{"formula": "non-crystalline HfO2 with 6.7 surface OH groups per square nanometer", "case": "H2O adsorbed on a full inhibitor layer of isopropanol (bound by iPrOH + OH* → C3H7O* + H2O; 5.0 per nm²), 1.19 nm² supercell", "xc": "transition-state theory on rev-vdW-DF2//r2SCAN+rVV10", "remark": "r2SCAN+rVV10 missed its lab check on layers' densities and losses; one patch of a glass that a learned potential made", "Arrhenius desorption activation energy of the intact molecule at 250 °C [eV]": 0.64, "base-10 logarithm of the rate constant for desorption of the intact molecule in s⁻¹ at 150 °C": 9.0, "base-10 logarithm of the rate constant for desorption of the intact molecule in s⁻¹ at 250 °C": 10.5, "base-10 logarithm of the rate constant for desorption of the intact molecule in s⁻¹ at 350 °C": 11.5, "base-10 logarithm of the rate constant for desorption of the intact molecule in s⁻¹ at 450 °C": 12.1}
{"formula": "pristine W(110)", "case": "WCl5 adsorbed on a full inhibitor layer of aniline (bound by aniline → C6H6N* + ½ H2; 2.7 per nm²), less one molecule per cell,, 1.48 nm² supercell", "xc": "transition-state theory on r2SCAN+rVV10", "remark": "not checked against measurements; with estimated vibrations", "Arrhenius desorption activation energy of the intact molecule at 400 °C [eV]": 4.89, "log10(ν_des / s⁻¹) for desorption of the intact molecule at 400 °C": 17.6, "base-10 logarithm of the rate constant for desorption of the intact molecule in s⁻¹ at 250 °C": -29.5, "base-10 logarithm of the rate constant for desorption of the intact molecule in s⁻¹ at 400 °C": -19.0, "base-10 logarithm of the rate constant for desorption of the intact molecule in s⁻¹ at 550 °C": -12.4}
{"formula": "pristine Ru(0001)", "case": "bis(cyclopentadienyl)cobalt adsorbed on a full inhibitor layer of aniline (bound by aniline → C6H6N* + ½ H2; 1.9 per nm²), 1.57 nm² supercell", "xc": "transition-state theory on r2SCAN+rVV10", "remark": "not checked against measurements; with estimated vibrations", "Arrhenius desorption activation energy of the intact molecule at 250 °C [eV]": 0.89, "log10(ν_des / s⁻¹) for desorption of the intact molecule at 250 °C": 16.5, "base-10 logarithm of the rate constant for desorption of the intact molecule in s⁻¹ at 150 °C": 5.9, "base-10 logarithm of the rate constant for desorption of the intact molecule in s⁻¹ at 250 °C": 7.9, "base-10 logarithm of the rate constant for desorption of the intact molecule in s⁻¹ at 350 °C": 9.3}
{"formula": "non-crystalline SiO2 with 4.1 surface OH groups per square nanometer", "case": "tricarbonyl(trimethylenemethane)ruthenium adsorbed on a full inhibitor layer of octylphosphonic acid (bound by OctPO3H2 + OH* → PC8H18O3* + H2O; 4.1 per nm²), 1.45 nm² supercell", "xc": "transition-state theory on r2SCAN+rVV10", "remark": "not checked against measurements; one patch of a glass that a learned potential made; the slab has a lower form; with estimated vibrations", "Arrhenius desorption activation energy of the intact molecule at 250 °C [eV]": 0.47, "log10(ν_des / s⁻¹) for desorption of the intact molecule at 250 °C": 17.6, "base-10 logarithm of the rate constant for desorption of the intact molecule in s⁻¹ at 150 °C": 11.9, "base-10 logarithm of the rate constant for desorption of the intact molecule in s⁻¹ at 250 °C": 13.0}
{"formula": "model of the native oxide film on cobalt, wurtzite CoO(0001) with bridging OH at a surface density of 5.7 nm⁻²", "case": "(1-ethyl-1,4-cyclohexadiene)(ethylbenzene)ruthenium adsorbed, 1.40 nm² supercell", "xc": "transition-state theory on rev-vdW-DF2//r2SCAN+rVV10", "remark": "not checked against measurements; crowded by its periodic images; this method nearly closes the oxide's gap", "Arrhenius desorption activation energy of the intact molecule at 250 °C [eV]": 0.71, "base-10 logarithm of the rate constant for desorption of the intact molecule in s⁻¹ at 150 °C": 9.9, "base-10 logarithm of the rate constant for desorption of the intact molecule in s⁻¹ at 250 °C": 11.5, "base-10 logarithm of the rate constant for desorption of the intact molecule in s⁻¹ at 350 °C": 12.6}
{"formula": "pristine Pt(111)", "case": "MoO2Cl2 adsorbed on a full inhibitor layer of pyridine (bound by pyridine → C5H4N* + ½ H2; 4.2 per nm²), less one molecule per cell,, 1.67 nm² supercell", "xc": "transition-state theory on optB88-vdW//r2SCAN+rVV10", "remark": "not checked against measurements; with estimated vibrations", "Arrhenius desorption activation energy of the intact molecule at 400 °C [eV]": 1.32, "base-10 logarithm of the rate constant for desorption of the intact molecule in s⁻¹ at 250 °C": 4.6, "base-10 logarithm of the rate constant for desorption of the intact molecule in s⁻¹ at 400 °C": 7.5, "base-10 logarithm of the rate constant for desorption of the intact molecule in s⁻¹ at 550 °C": 9.3}
{"formula": "TiN(100) (clean surface)", "case": "Mo(CO)6 adsorbed on a full inhibitor layer of trichloro(propyl)silane (bound by Si(nPr)Cl3 → SiC3H7Cl2* + Cl*; 1.7 per nm²), 1.78 nm² supercell", "xc": "transition-state theory on rev-vdW-DF2//r2SCAN+rVV10", "remark": "not checked against measurements; with estimated vibrations", "Arrhenius desorption activation energy of the intact molecule at 250 °C [eV]": 0.83, "base-10 logarithm of the rate constant for desorption of the intact molecule in s⁻¹ at 150 °C": 8.9, "base-10 logarithm of the rate constant for desorption of the intact molecule in s⁻¹ at 250 °C": 10.9, "base-10 logarithm of the rate constant for desorption of the intact molecule in s⁻¹ at 350 °C": 12.1}
{"formula": "pristine Mo(110)", "case": "H2 adsorbed on a full inhibitor layer of 2,2,6,6-tetramethyl-3,5-heptanedione (enol) (bound by Hthd → C11H19O2* + ½ H2; 1.3 per nm²), 1.54 nm² supercell", "xc": "transition-state theory on rev-vdW-DF2//r2SCAN+rVV10", "remark": "r2SCAN+rVV10 missed its lab check on layers' densities and losses; a bond of the adsorbed molecule is much longer than in the gas", "Arrhenius desorption activation energy of the intact molecule at 250 °C [eV]": 0.33, "base-10 logarithm of the rate constant for desorption of the intact molecule in s⁻¹ at 150 °C": 10.6, "base-10 logarithm of the rate constant for desorption of the intact molecule in s⁻¹ at 250 °C": 11.4, "base-10 logarithm of the rate constant for desorption of the intact molecule in s⁻¹ at 350 °C": 11.9, "base-10 logarithm of the rate constant for desorption of the intact molecule in s⁻¹ at 450 °C": 12.2}
{"formula": "a-Si3N4 with 4.3 NH2/nm² and 4.3 NH/nm²", "case": "bis(1-dimethylamino-2-propoxo)copper adsorbed, 2.33 nm² supercell", "xc": "transition-state theory on rev-vdW-DF2//r2SCAN+rVV10", "remark": "not checked against measurements; one patch of a glass that a learned potential made; the slab has a lower form", "Arrhenius desorption activation energy of the intact molecule at 250 °C [eV]": 1.05, "base-10 logarithm of the rate constant for desorption of the intact molecule in s⁻¹ at 150 °C": 6.0, "base-10 logarithm of the rate constant for desorption of the intact molecule in s⁻¹ at 250 °C": 8.4, "base-10 logarithm of the rate constant for desorption of the intact molecule in s⁻¹ at 350 °C": 10.0, "base-10 logarithm of the rate constant for desorption of the intact molecule in s⁻¹ at 450 °C": 11.2}